First-principles data

With PET-OMat-S (machine-learned potential), we obtain for WHf2C3 (space group I4/mmm) a C44 of 156.9 GPa, a Poisson's ratio νH in the Hill approximation of 0.220, a polycrystalline longitudinal elastic wave velocity vl of 6.042 km/s, a transverse elastic wave velocity in the polycrystal of 3.622 km/s and an elastic Debye temperature θD of 524.9 K. With PET-OMAD-S (machine-learned potential), we obtain for Ga2In3As2Sb3 (space group R3m) a C44 of 20.71 GPa.